DFT results

crystal; space group; functional; directionally averaged hole effective mass (harmonic mean) [mₑ]; maximum atom-resolved spin moment [μ_B]
rhombohedral AgCrSeTe; R3m; MS2; 0.252; 2.736